Compound  System  Functional  Remark  Average cation Bader charge in cation layer 13 [e]  Average cation Bader charge in cation layer 14 [e]  Average cation Bader charge in cation layer 15 [e]  Average cation Bader charge in cation layer 16 [e]  Average cation Bader charge in cation layer 17 [e]
short-circuited Pt/PbTiO3/Pt heterostructure (tetragonal P4mm film, all layers (001)-oriented)  17 cation planes thick, ending in PbO, fcc Pt strained to fit the film, single domain, with Ba in place of all the outermost cations at its top interface, polarized toward the top interface, planes counted from the interface that the polarization points away from  r2SCAN+rVV10  not checked against measurements  1.43  2.31  1.43  2.28  1.52